Relaxed structures from a DFT study of interstitial H in amorphous InGaZnO4 of low density (5.53 g/cm³)

They can include metastable forms and reference structures, such as a clean host or a free molecule. Learned potentials proposed many of the starting structures, and made any amorphous part.

A periodic cell (Ga24HIn24O96Zn24, charge +1), relaxed in r2SCAN:
169
Lattice="13.19 0 0 0 13.19 0 0 0 13.19" pbc="T T T"
In 8.038 4.695 0.118
O 5.939 11.063 0.075
O 5.751 0.841 0.283
In 11.374 4.7 0.311
Zn 8.54 7.621 0.281
O 11.385 11.724 0.336
O 0.374 0.766 0.52
Ga 3.16 7.224 0.476
Zn 12.111 7.931 0.502
O 4.401 3.649 0.632
O 9.972 1.24 0.681
O 10.131 8.686 0.7
Ga 5.826 9.375 0.75
Zn 9.505 12.56 0.741
O 4.627 8.023 1.206
O 7.424 2.994 1.255
Zn 11.82 1.342 1.398
O 9.734 4.653 1.623
O 7.621 6.387 1.566
O 0.79 11.209 1.639
Zn 1.381 4.576 1.752
O 3.395 12.727 1.763
O 2.346 6.365 1.858
Zn 1.533 13.096 1.919
Ga 12.191 11.404 1.95
O 12.681 4.885 2.063
In 6.486 1.266 2.162
O 8.993 11.312 2.161
H 12.696 6.513 2.251
O 12.922 7.489 2.252
In 9.206 2.66 2.393
Ga 4.195 3.732 2.437
O 6.683 9.132 2.417
In 9.553 9.401 2.627
In 5.891 7.071 2.708
O 11.275 2.525 2.943
O 11.605 12.86 2.932
O 2.479 3.554 2.971
O 5.148 5.158 3.091
O 8.316 0.973 3.164
Ga 1.434 7.25 3.18
O 11.565 10.125 3.152
O 6.081 12.648 3.16
In 8.903 5.824 3.253
Ga 4.284 12.37 3.309
O 5.359 2.574 3.402
O 0.904 0.88 3.487
Ga 11.945 4.155 3.604
O 9.635 7.735 3.748
In 8.078 12.244 3.81
Zn 12.271 1.159 4.04
O 1.706 8.87 3.998
Ga 5.955 9.856 3.989
O 4.308 10.678 3.987
O 8.255 3.878 4.063
Ga 6.431 4.348 4.23
Zn 13.097 9.534 4.27
O 10.676 5.206 4.382
O 7.031 6.268 4.413
O 3.653 0.411 4.507
O 1.279 5.944 4.457
Zn 11.125 11.685 4.481
Zn 1.742 4.079 4.662
O 5.197 8.294 4.678
O 7.492 10.466 4.743
Ga 1.959 0.963 4.918
O 13.058 3.444 4.939
Zn 10.941 6.994 4.997
Zn 3.177 9.542 5.097
In 4.769 1.947 5.384
O 12.469 8.064 5.428
O 9.497 12.028 5.453
O 12.348 10.833 5.737
O 11.653 1.18 5.842
O 2.541 2.587 5.839
O 5.778 3.683 5.819
Ga 6.373 7.381 5.804
Zn 9.121 3.837 6.025
Zn 0.665 6.792 6.016
O 1.592 13.006 6.285
Ga 12.267 2.804 6.515
O 7.809 8.269 6.588
In 8.289 10.425 6.745
In 10.019 0.35 6.863
O 8.79 2.046 6.884
O 8.141 5.309 6.872
O 2.856 10.334 6.873
O 4.929 0.649 7
O 10.61 6.935 7.039
O 10.906 3.891 7.066
O 5.435 6.581 7.132
In 11.745 9.058 7.078
In 0.053 11.987 7.249
Zn 6.277 4.836 7.3
O 1.809 7.612 7.37
O 0.034 5.662 7.501
Ga 8.755 6.923 7.472
O 6.5 11.137 7.489
In 3.276 12.533 7.458
Ga 2.044 2.856 7.666
O 9.964 9.699 7.846
O 0.274 2.36 7.886
Ga 11.456 5.447 7.879
Ga 1.93 9.281 8.068
O 0.122 9.987 8.145
O 2.469 4.529 8.203
O 8.855 12.42 8.236
Zn 6.841 12.829 8.196
O 11.672 13.011 8.285
Zn 5.065 1.948 8.521
Ga 1.571 6.133 8.53
O 3.093 1.743 8.744
O 5.505 3.861 8.841
In 8.307 2.303 8.877
Zn 5.048 7.316 8.853
Zn 5.432 10.377 8.856
O 1.355 12.567 8.931
O 4.108 11.684 9.142
O 6.627 1.16 9.237
O 8.875 7.344 9.257
In 13.12 0.902 9.472
O 8.285 4.232 9.525
Zn 3.887 4.79 9.54
O 3.276 6.691 9.516
Ga 9.952 8.916 9.563
O 11.246 5.369 9.718
O 5.814 8.844 9.745
O 11.702 8.192 9.784
O 1.961 9.246 9.963
In 10.122 12.53 9.968
O 9.443 1.307 10.242
Ga 6.621 4.535 10.231
O 6.034 6.229 10.195
O 0.829 6.544 10.262
In 13.01 9.84 10.32
O 11.071 10.711 10.32
Ga 2.915 1.834 10.6
Zn 9.506 5.299 10.603
In 2.615 11.726 10.569
Ga 12.224 6.61 10.661
In 7.325 7.777 10.779
O 1.078 1.964 10.905
Ga 2.339 7.478 10.943
O 3.678 3.458 10.999
O 8.917 9.307 11.029
O 11.771 0.515 11.08
O 0.68 11.454 11.446
O 3.421 0.338 11.461
In 10.352 2.005 11.927
O 6.656 3.917 11.915
O 8.497 6.354 11.974
O 9.806 4.002 12.149
O 9.056 11.833 12.121
O 3.294 6.102 12.22
Zn 7.552 10.684 12.234
In 10.493 10.163 12.318
O 3.214 10.936 12.433
Zn 12.714 12.668 12.396
O 11.926 6.406 12.475
O 12.585 9.333 12.462
Ga 3.255 4.308 12.561
O 2.067 8.293 12.631
Ga 0.625 2.32 12.654
O 7.082 8.747 12.744
Zn 5.834 2.595 12.885
O 12.088 2.818 12.976
In 1.378 10.218 13.094
In 4.404 12.518 13.112
O 1.598 3.764 13.18

A periodic cell (Ga24HIn24O96Zn24, charge +1), relaxed in HSE06:
169
Lattice="13.19 0 0 0 13.19 0 0 0 13.19" pbc="T T T"
In 8.043 4.681 0.116
O 5.888 11.042 0.116
O 5.759 0.834 0.287
In 11.364 4.693 0.307
Zn 8.554 7.62 0.267
O 11.405 11.713 0.337
O 0.368 0.776 0.505
Ga 3.143 7.221 0.471
Zn 12.132 7.921 0.465
O 4.394 3.651 0.628
O 9.977 1.227 0.68
O 10.155 8.68 0.686
Ga 5.808 9.351 0.765
Zn 9.527 12.537 0.782
O 4.637 7.972 1.179
O 7.431 2.99 1.259
Zn 11.816 1.345 1.392
O 9.732 4.642 1.619
O 7.641 6.379 1.564
O 0.823 11.222 1.597
Zn 1.375 4.586 1.743
O 3.405 12.749 1.754
O 2.324 6.383 1.854
Ga 12.239 11.42 1.937
Zn 1.543 13.119 1.906
O 12.669 4.882 2.049
In 6.489 1.263 2.16
H 12.689 6.513 2.233
O 12.916 7.481 2.235
O 9.034 11.278 2.227
In 9.197 2.655 2.396
Ga 4.199 3.726 2.431
O 6.613 9.104 2.449
In 9.682 9.387 2.61
In 5.908 7.045 2.671
O 11.262 2.532 2.935
O 11.64 12.864 2.923
O 2.485 3.579 2.965
O 8.319 0.952 3.139
O 5.161 5.15 3.072
O 11.633 10.143 3.149
In 8.907 5.826 3.247
Ga 1.415 7.25 3.182
O 6.081 12.66 3.158
Ga 4.287 12.371 3.297
O 5.353 2.564 3.39
O 0.918 0.881 3.495
Ga 11.931 4.163 3.588
O 9.632 7.74 3.739
In 8.061 12.231 3.813
Zn 12.284 1.184 4.027
O 1.712 8.851 4.018
Ga 5.919 9.853 4.008
O 4.285 10.687 3.973
O 8.246 3.897 4.057
Ga 6.429 4.361 4.229
Zn 13.13 9.555 4.314
O 10.676 5.226 4.357
O 7.001 6.293 4.403
O 3.658 0.414 4.492
O 1.259 5.952 4.46
Zn 11.131 11.7 4.463
Zn 1.729 4.082 4.65
O 5.139 8.335 4.757
O 7.407 10.52 4.798
Ga 1.969 0.948 4.924
O 13.041 3.447 4.921
Zn 10.923 7.004 5.012
Zn 3.23 9.474 5.108
In 4.758 1.947 5.367
O 9.495 12.02 5.437
O 12.447 8.089 5.455
O 11.646 1.196 5.826
O 2.533 2.581 5.83
O 5.759 3.679 5.798
Ga 6.338 7.382 5.811
O 12.347 10.863 5.752
Zn 0.655 6.811 6.02
Zn 9.107 3.831 6.053
O 1.615 12.978 6.281
Ga 12.264 2.813 6.502
O 7.798 8.254 6.569
In 8.263 10.384 6.74
In 10.022 0.353 6.822
O 8.808 2.042 6.916
O 8.113 5.3 6.867
O 2.863 10.315 6.879
O 4.888 0.655 6.977
O 10.583 6.928 7.037
O 10.914 3.903 7.053
In 11.736 9.113 7.073
O 5.433 6.582 7.154
Zn 6.245 4.825 7.293
In 0.072 12.001 7.259
O 1.806 7.614 7.374
In 3.306 12.482 7.415
O 0.021 5.681 7.505
Ga 8.733 6.908 7.459
O 6.555 11.114 7.599
Ga 2.051 2.861 7.654
O 9.948 9.687 7.846
O 0.278 2.373 7.866
Ga 11.449 5.457 7.872
Ga 1.919 9.279 8.073
O 0.117 10.006 8.143
O 2.456 4.537 8.183
O 8.916 12.454 8.233
Zn 6.928 12.805 8.269
O 11.701 13.046 8.261
Zn 5.069 1.926 8.509
Ga 1.564 6.137 8.527
O 3.096 1.783 8.754
O 5.501 3.853 8.847
In 8.327 2.277 8.904
Zn 5.053 7.299 8.89
Zn 5.418 10.374 8.923
O 1.351 12.602 8.929
O 4.075 11.673 9.135
O 6.636 1.162 9.234
O 8.843 7.334 9.238
In 13.142 0.937 9.456
O 8.279 4.2 9.529
Zn 3.87 4.775 9.525
O 3.267 6.684 9.524
Ga 9.941 8.866 9.55
O 11.23 5.381 9.707
O 11.7 8.198 9.788
O 5.819 8.83 9.781
In 10.21 12.559 9.909
O 1.921 9.216 9.956
Ga 6.619 4.52 10.234
O 6.053 6.218 10.218
O 9.431 1.273 10.282
O 0.821 6.528 10.26
In 13.004 9.844 10.318
O 11.088 10.749 10.333
Ga 2.915 1.862 10.599
Zn 9.499 5.266 10.607
In 2.603 11.8 10.563
Ga 12.22 6.605 10.651
In 7.333 7.771 10.795
O 1.083 1.978 10.903
Ga 2.321 7.474 10.938
O 3.677 3.474 11.007
O 8.963 9.256 11.038
O 11.796 0.547 11.055
O 0.681 11.46 11.423
O 3.438 0.372 11.456
In 10.347 1.992 11.942
O 6.678 3.897 11.914
O 8.496 6.339 11.979
O 9.804 3.982 12.155
O 3.256 6.099 12.225
O 9.041 11.778 12.209
In 10.492 10.167 12.302
Zn 7.522 10.698 12.316
O 12.598 9.34 12.444
O 3.202 10.983 12.398
Zn 12.709 12.669 12.377
O 11.922 6.385 12.461
Ga 0.613 2.327 12.645
Ga 3.244 4.31 12.565
O 2.087 8.313 12.622
O 7.089 8.759 12.761
Zn 5.828 2.596 12.893
O 12.08 2.825 12.966
In 1.391 10.232 13.056
In 4.4 12.53 13.113
O 1.598 3.752 13.183

A periodic cell (Ga24HIn24O96Zn24, charge +1), relaxed in r2SCAN:
169
Lattice="13.19 0 0 0 13.19 0 0 0 13.19" pbc="T T T"
O 1.618 3.714 0
O 5.964 11.126 0.005
In 7.985 4.766 0.131
Zn 8.38 7.679 0.141
In 11.299 4.729 0.255
O 11.325 11.722 0.32
O 5.615 0.937 0.366
Zn 12.909 7.778 0.352
Ga 3.145 7.218 0.473
O 0.347 0.751 0.557
O 9.683 8.954 0.626
Ga 5.75 9.416 0.598
Zn 9.42 12.577 0.603
O 9.927 1.26 0.702
O 4.388 3.807 0.666
O 7.423 3.032 1.242
O 4.591 8.067 1.179
Zn 11.759 1.171 1.446
O 7.649 6.414 1.529
O 0.692 11.176 1.616
O 9.798 4.695 1.686
Zn 1.489 4.434 1.763
O 2.399 6.229 1.819
O 3.353 12.579 1.8
Ga 12.08 11.296 1.949
Zn 1.481 13.002 1.976
O 12.75 4.867 2.073
O 8.799 11.562 2.078
In 6.484 1.296 2.194
H 12.76 5.875 2.229
O 13.038 7.468 2.263
O 6.718 9.191 2.25
In 9.209 2.709 2.388
Ga 4.234 3.842 2.484
In 9.054 9.569 2.542
In 5.971 7.11 2.65
O 11.291 2.465 2.939
O 11.6 12.81 2.933
O 2.542 3.589 3.104
Ga 1.486 7.113 3.145
O 11.225 10.13 3.087
O 5.199 5.246 3.155
O 6.095 12.666 3.189
O 8.241 1.161 3.329
In 9.12 5.936 3.345
O 5.401 2.663 3.387
O 9.789 7.865 3.448
Ga 4.295 12.358 3.355
O 0.896 0.839 3.524
Zn 11.697 8.263 3.514
Ga 11.949 4.035 3.623
Ga 6.087 9.943 3.879
In 8.121 12.386 3.852
Zn 12.255 1.05 4.096
O 8.392 3.965 4.093
O 4.429 10.687 4.079
Ga 6.554 4.431 4.226
O 2.224 8.405 4.2
O 7.186 6.324 4.348
O 3.684 0.5 4.448
O 10.965 5.336 4.374
O 1.035 5.915 4.542
O 7.751 10.357 4.497
Zn 11.12 11.549 4.496
O 5.419 8.33 4.586
Zn 1.695 4.106 4.766
Ga 1.98 0.926 4.933
O 13.045 3.344 4.97
Zn 3.642 9.243 5.201
In 4.778 2.05 5.339
O 12.518 8.045 5.3
O 9.466 12.056 5.477
Zn 12.162 6.136 5.664
Zn 1.276 7.6 5.653
O 5.889 3.725 5.797
Ga 6.523 7.379 5.764
O 11.657 1.117 5.898
O 2.515 2.568 5.871
O 12.157 10.999 5.966
Zn 9.008 3.725 6.097
O 1.661 12.937 6.307
O 7.946 8.262 6.533
Ga 12.238 2.753 6.56
In 8.38 10.413 6.696
In 10.018 0.298 6.935
O 8.699 1.942 6.932
O 8.161 5.322 6.859
In 11.885 9.128 6.926
O 4.914 0.825 6.992
O 5.428 6.603 6.982
O 10.8 3.738 7.123
O 10.762 6.781 7.142
O 3.434 9.591 7.127
O 6.514 11.162 7.216
Zn 6.293 4.895 7.305
In 0.031 12.071 7.337
O 13.068 5.327 7.365
Ga 8.914 6.913 7.394
O 1.332 7.605 7.505
Ga 1.993 2.86 7.672
In 3.2 12.999 7.712
O 10.06 9.591 7.778
O 0.252 2.324 7.929
Ga 11.35 5.244 8.042
O 2.432 4.534 8.143
Ga 2.027 9.149 8.209
O 0.286 10.043 8.16
Zn 5.113 10.241 8.218
Zn 6.844 12.732 8.182
O 8.848 12.322 8.287
Ga 1.327 5.992 8.402
O 11.625 13.059 8.4
Zn 5.152 2.038 8.509
Zn 4.952 7.367 8.693
O 3.093 1.784 8.775
O 5.47 3.912 8.826
In 8.252 2.247 8.929
O 3.992 11.649 9.021
O 1.332 12.711 9
O 8.924 7.274 9.215
O 6.592 1.054 9.257
O 3.202 6.722 9.388
O 5.827 8.926 9.376
O 8.217 4.197 9.527
Zn 3.845 4.861 9.486
Ga 9.984 8.879 9.508
In 13.033 0.954 9.573
O 11.215 5.23 9.862
O 11.708 8.145 9.872
O 5.955 6.276 10.07
O 1.927 9.123 10.094
In 10.058 12.495 10.052
Ga 6.572 4.6 10.237
O 0.786 6.363 10.209
O 9.452 1.319 10.267
In 13.002 9.822 10.321
O 11.083 10.679 10.328
In 7.244 7.861 10.55
Ga 2.896 1.85 10.648
Zn 9.393 5.348 10.577
In 2.636 11.716 10.576
Ga 12.203 6.552 10.676
Ga 2.269 7.354 10.898
O 8.838 9.348 10.875
O 1.067 1.988 10.952
O 3.64 3.501 10.97
O 11.74 0.53 11.185
O 0.7 11.455 11.437
O 3.431 0.329 11.458
O 6.564 4.001 11.93
O 8.369 6.379 11.886
In 10.323 2.036 11.963
O 9.029 11.856 11.989
Zn 7.538 10.647 12.061
O 9.72 4.034 12.174
O 3.255 6.146 12.158
In 10.476 10.109 12.311
O 3.236 10.88 12.432
Zn 12.702 12.622 12.433
Ga 3.241 4.337 12.54
O 12.089 6.364 12.506
O 6.877 8.747 12.51
O 12.574 9.334 12.478
Ga 0.572 2.299 12.696
O 1.812 8.161 12.76
Zn 5.812 2.669 12.941
O 12.058 2.863 12.994
In 1.38 10.239 13.095
In 4.39 12.521 13.146

A periodic cell (Ga24HIn24O96Zn24, charge +1), relaxed in HSE06:
169
Lattice="13.19 0 0 0 13.19 0 0 0 13.19" pbc="T T T"
O 1.618 3.713 0.01
In 7.979 4.759 0.129
Zn 8.395 7.673 0.122
In 11.292 4.729 0.261
Zn 12.908 7.78 0.349
O 11.335 11.709 0.318
O 5.642 0.922 0.366
Ga 3.154 7.227 0.468
O 0.342 0.761 0.554
O 9.685 8.969 0.602
Ga 5.772 9.403 0.587
Zn 9.433 12.562 0.606
O 9.934 1.252 0.703
O 4.378 3.789 0.662
O 7.434 3.033 1.245
O 4.618 8.051 1.159
Zn 11.757 1.166 1.455
O 7.659 6.406 1.517
O 0.7 11.177 1.59
O 9.804 4.689 1.693
Zn 1.493 4.464 1.762
O 2.394 6.263 1.816
O 3.37 12.592 1.798
Ga 12.095 11.297 1.945
Zn 1.49 13.005 1.972
O 12.747 4.879 2.079
O 8.811 11.554 2.098
In 6.492 1.298 2.191
H 12.756 5.875 2.237
O 6.731 9.178 2.24
O 13.04 7.486 2.264
In 9.209 2.711 2.393
Ga 4.242 3.831 2.477
In 9.076 9.567 2.514
In 5.986 7.097 2.63
O 11.289 2.479 2.938
O 11.625 12.814 2.927
O 2.55 3.614 3.097
O 5.228 5.231 3.119
Ga 1.484 7.135 3.146
O 11.236 10.142 3.088
O 6.102 12.681 3.196
O 8.251 1.145 3.302
In 9.116 5.936 3.329
O 5.387 2.639 3.374
O 9.787 7.862 3.411
Ga 4.307 12.359 3.352
O 0.91 0.826 3.541
Zn 11.699 8.271 3.512
Ga 11.944 4.048 3.626
Ga 6.085 9.92 3.861
In 8.112 12.382 3.851
Zn 12.267 1.072 4.09
O 8.387 3.963 4.089
O 4.439 10.682 4.057
Ga 6.559 4.434 4.22
O 2.186 8.418 4.228
O 7.186 6.321 4.333
O 10.945 5.341 4.362
O 3.688 0.485 4.456
O 1.034 5.919 4.515
O 7.727 10.363 4.503
Zn 11.114 11.575 4.484
O 5.412 8.315 4.561
Zn 1.684 4.108 4.754
Ga 1.991 0.91 4.945
O 13.03 3.349 4.97
Zn 3.624 9.257 5.191
In 4.764 2.049 5.324
O 12.472 8.058 5.334
O 9.45 12.048 5.48
Zn 12.047 6.168 5.707
Ga 6.505 7.369 5.746
Zn 1.23 7.554 5.657
O 5.853 3.729 5.766
O 11.646 1.12 5.889
O 2.506 2.564 5.868
O 12.169 11.072 5.966
Zn 8.996 3.711 6.119
O 1.681 12.94 6.331
O 7.936 8.237 6.513
Ga 12.234 2.744 6.558
In 8.364 10.371 6.662
In 10.031 0.285 6.933
O 8.114 5.295 6.859
In 11.892 9.228 6.899
O 4.887 0.853 6.984
O 8.719 1.926 6.963
O 5.416 6.615 6.976
O 10.804 3.723 7.134
O 3.432 9.606 7.13
O 10.704 6.716 7.164
Zn 6.239 4.888 7.287
O 6.557 11.144 7.275
O 13.042 5.356 7.382
Ga 8.872 6.877 7.393
In 0.054 12.099 7.356
O 1.37 7.595 7.503
Ga 1.993 2.857 7.668
In 3.212 13.015 7.728
O 10.058 9.582 7.754
O 0.251 2.329 7.925
O 2.405 4.532 8.147
Ga 11.339 5.217 8.071
O 0.288 10.056 8.147
Ga 2.028 9.148 8.201
Zn 5.108 10.245 8.242
Zn 6.916 12.709 8.236
O 8.898 12.354 8.321
Ga 1.308 5.994 8.407
O 11.651 13.084 8.396
Zn 5.166 2.032 8.51
Zn 4.956 7.355 8.71
O 3.09 1.794 8.782
O 5.46 3.911 8.832
In 8.275 2.221 8.953
O 3.972 11.659 9.03
O 1.336 12.739 9.014
O 8.894 7.281 9.196
O 6.605 1.055 9.258
O 3.206 6.71 9.409
O 5.822 8.92 9.393
O 8.215 4.165 9.537
Zn 3.822 4.843 9.486
Ga 9.977 8.848 9.48
In 13.041 0.974 9.576
O 11.21 5.231 9.886
O 11.696 8.148 9.891
O 5.986 6.271 10.066
O 1.902 9.107 10.08
In 10.091 12.509 10.069
Ga 6.574 4.591 10.234
O 0.777 6.368 10.212
O 9.454 1.313 10.31
In 13.004 9.818 10.315
O 11.111 10.705 10.334
In 7.251 7.861 10.545
Zn 9.388 5.303 10.599
In 2.635 11.755 10.587
Ga 2.89 1.857 10.651
Ga 12.199 6.555 10.687
Ga 2.263 7.352 10.895
O 8.863 9.339 10.858
O 1.067 1.992 10.961
O 3.63 3.501 10.98
O 11.757 0.549 11.182
O 0.706 11.449 11.426
O 3.442 0.347 11.465
O 6.57 3.995 11.928
O 8.374 6.364 11.886
In 10.331 2.034 11.984
Zn 7.542 10.648 12.047
O 9.042 11.842 11.99
O 9.717 4.02 12.2
O 3.239 6.142 12.168
In 10.486 10.108 12.288
O 3.224 10.914 12.427
Zn 12.706 12.62 12.427
Ga 3.234 4.336 12.545
O 12.085 6.356 12.515
O 6.896 8.749 12.495
O 12.585 9.333 12.467
Ga 0.566 2.308 12.701
O 1.835 8.178 12.753
Zn 5.812 2.666 12.945
O 12.058 2.881 12.986
In 1.384 10.242 13.074
In 4.402 12.522 13.15
O 5.953 11.11 13.179

A periodic cell (Ga24HIn24O96Zn24, charge +1), relaxed in r2SCAN:
169
Lattice="13.19 0 0 0 13.19 0 0 0 13.19" pbc="T T T"
O 1.629 3.761 0.017
O 5.965 11.141 0.037
In 8.047 4.731 0.099
Zn 8.417 7.683 0.144
In 11.407 4.737 0.345
Zn 12.96 7.731 0.308
O 11.323 11.746 0.331
O 5.562 0.955 0.397
Ga 3.172 7.24 0.469
O 0.373 0.768 0.59
O 4.436 3.861 0.648
Ga 5.775 9.437 0.643
Zn 9.414 12.596 0.624
O 9.917 1.276 0.694
O 9.724 8.916 0.735
O 7.396 3.022 1.235
O 4.595 8.102 1.212
Zn 11.764 1.263 1.439
O 7.636 6.42 1.528
O 9.749 4.653 1.626
O 0.671 11.213 1.662
Zn 1.364 4.534 1.774
O 2.439 6.274 1.84
O 3.343 12.558 1.839
Ga 12.061 11.37 1.971
Zn 1.483 13.03 2.014
O 12.7 4.83 2.077
O 8.798 11.539 2.078
In 6.444 1.288 2.215
O 0.078 7.91 2.193
O 6.744 9.18 2.293
In 9.17 2.681 2.388
Ga 4.218 3.857 2.453
In 9.071 9.546 2.635
In 5.941 7.114 2.668
O 11.222 2.447 2.981
O 2.517 3.604 3.011
O 11.591 12.862 2.966
Ga 1.549 7.271 3.08
O 11.17 10.217 3.117
O 5.157 5.259 3.171
In 9.002 5.891 3.203
O 6.097 12.626 3.193
O 8.2 1.148 3.339
O 5.363 2.672 3.394
Zn 11.876 8.46 3.363
Ga 4.3 12.322 3.38
Ga 11.893 4.071 3.542
O 0.909 0.85 3.587
O 9.931 7.782 3.601
In 8.132 12.377 3.848
Ga 6.104 9.94 3.918
Zn 12.255 1.109 4.115
O 8.299 3.935 4.057
O 4.435 10.659 4.12
Ga 6.496 4.409 4.223
O 7.176 6.333 4.334
O 10.713 5.182 4.368
O 2.218 8.336 4.377
O 3.707 0.475 4.469
O 1.121 5.89 4.47
O 7.797 10.33 4.509
Zn 11.137 11.635 4.54
H 0.182 5.688 4.585
O 5.43 8.329 4.619
Zn 1.709 3.881 4.688
O 13.019 3.456 4.929
Ga 2.002 0.835 4.99
Zn 10.909 6.838 5.231
O 12.421 8.086 5.273
Zn 3.666 9.215 5.281
In 4.78 2.031 5.362
O 9.465 12.1 5.497
Zn 1.098 7.534 5.721
O 5.827 3.742 5.806
Ga 6.555 7.377 5.775
O 11.713 1.18 5.934
O 2.523 2.51 5.905
Zn 9.071 3.79 6.037
O 12.184 11.045 5.987
O 1.729 12.836 6.341
Ga 12.286 2.852 6.56
O 7.968 8.28 6.551
In 8.413 10.45 6.742
O 8.151 5.355 6.835
In 10.051 0.358 6.946
O 8.744 2.004 6.92
O 4.937 0.822 7.025
O 5.47 6.624 7.016
In 11.933 9.201 6.981
O 10.831 3.823 7.085
O 10.685 6.868 7.137
O 3.486 9.566 7.197
O 6.537 11.18 7.243
Zn 6.29 4.888 7.302
In 0.053 12.111 7.378
O 0.033 5.227 7.467
Ga 8.831 6.92 7.505
O 1.289 7.623 7.56
Ga 2.026 2.906 7.714
O 10.085 9.628 7.814
In 3.229 13.011 7.781
O 0.296 2.318 7.915
Ga 11.482 5.339 7.915
O 2.562 4.552 8.166
Ga 2.047 9.15 8.237
O 0.317 10.088 8.187
Zn 6.878 12.769 8.184
Zn 5.147 10.264 8.27
O 8.881 12.347 8.286
O 11.643 13.088 8.423
Zn 5.177 2.056 8.534
Ga 1.402 5.985 8.458
Zn 4.981 7.399 8.712
O 3.124 1.799 8.805
O 5.525 3.921 8.845
In 8.296 2.311 8.917
O 1.35 12.743 9.043
O 4.014 11.652 9.081
O 6.648 1.096 9.25
O 8.919 7.331 9.278
O 3.224 6.769 9.402
O 5.875 8.941 9.416
O 8.272 4.266 9.502
Zn 3.925 4.907 9.542
In 13.051 0.998 9.592
Ga 10.018 8.932 9.559
O 11.232 5.323 9.75
O 11.748 8.173 9.842
O 5.942 6.276 10.12
O 1.946 9.169 10.118
In 10.078 12.521 10.07
Ga 6.632 4.618 10.241
O 9.478 1.353 10.259
O 0.833 6.382 10.259
In 13.011 9.848 10.355
O 11.077 10.687 10.353
Zn 9.472 5.368 10.583
Ga 12.233 6.562 10.647
In 7.251 7.863 10.608
In 2.634 11.707 10.618
Ga 2.92 1.864 10.676
Ga 2.292 7.397 10.92
O 1.089 2.017 10.978
O 3.675 3.513 10.996
O 8.894 9.321 10.978
O 11.753 0.545 11.194
O 3.427 0.331 11.486
O 0.699 11.472 11.479
O 6.672 3.922 11.892
O 8.379 6.376 11.899
In 10.345 2.07 11.96
O 9.034 11.866 12.008
Zn 7.545 10.671 12.101
O 9.828 4.084 12.158
O 3.297 6.172 12.161
In 10.483 10.104 12.373
O 12.089 6.37 12.479
O 12.57 9.34 12.485
O 3.217 10.88 12.485
Zn 12.713 12.659 12.459
Ga 3.246 4.362 12.553
O 6.901 8.764 12.558
Ga 0.61 2.322 12.731
O 1.837 8.182 12.756
Zn 5.825 2.68 12.949
O 12.078 2.831 13.031
In 1.351 10.248 13.152
In 4.37 12.521 13.177
